Bi15 Lu1 O64 V16 (I4̄m2, #119), nonmagnetic calculation; r2SCAN; density 6.26 g/cm³; cohesive energy 5.26 eV/atom
Nb1 Ti2 Zn1 (Fm3̄m, #225), nonmagnetic calculation; r2SCAN; density 6.50 g/cm³; cohesive energy 4.37 eV/atom; states at Fermi level 1.024 per eV per atom
Ag2 Ge1 Te4 Tl2 (Fmm2, #42); r2SCAN; density 7.25 g/cm³; energy above competing phases -5 meV/atom; cohesive energy 2.75 eV/atom
Ir1 U2 (C2/m, #12); r2SCAN; density 18.77 g/cm³; energy above competing phases 108 meV/atom; cohesive energy 6.39 eV/atom; states at Fermi level 1.37 per eV per atom
O12 S3 Y2 (R3̄c, #167); r2SCAN; density 2.66 g/cm³; energy above competing phases -106 meV/atom; cohesive energy 5.33 eV/atom [measured: O12 S3 Y2 (phase not stated): density 2.61 g/cm³]
Ti2Ni-type Hf₂Co; r2SCAN; density 12.91 g/cm³; cohesive energy 6.01 eV/atom; states at Fermi level 0.802 per eV per atom
Rb2BaNb2O7 (C2/m); r2SCAN; density 5.41 g/cm³; energy above competing phases -31 meV/atom; cohesive energy 5.88 eV/atom
ordered Mg₂In₂.₅Ga₀.₅ (P1̄, #2); r2SCAN+rVV10; density 5.53 g/cm³; energy above competing phases 36 meV/atom; cohesive energy 2.44 eV/atom; states at Fermi level 0.36 per eV per atom
As1 Sc3 Te2 (R3̄m, #166); PBEsol; density 5.64 g/cm³; energy above competing phases 3 meV/atom; states at Fermi level 0.74 per eV per atom
Ag2 Se1 (Pnma, #62); r2SCAN+rVV10; density 8.16 g/cm³; energy above competing phases 12 meV/atom; cohesive energy 3.11 eV/atom [measured: Ag2 Se1 (P212121): density 8.216 g/cm³ (288 K), cohesive energy 2.91 eV per atom (heats of formation)]
Hg4MnGa2Te8 (I-4m2); r2SCAN+rVV10; density 6.85 g/cm³; energy above competing phases 12 meV/atom; cohesive energy 2.46 eV/atom
kotulskite (PdTe); revTPSS; density 9.21 g/cm³; states at Fermi level 0.51 per eV per atom [measured: density 9.18 g/cm³ (kotulskite, nickeline type)]